compound  symmetry  method  remark  result
mullite-type Bi2Fe2Al2O9  -  DFT-r2SCAN  -  largest atomic magnetic moment 3.87 μB; saturation magnetization 0.00 T; energy change from FM to the most stable non-FM ordering -36 meV per magnetic atom
Ca8La8Mn7Fe8ZrO48  P1  DFT-HSE06  the magnetic order is undecided  largest atomic magnetic moment 3.98 μB; saturation magnetization 0.78 T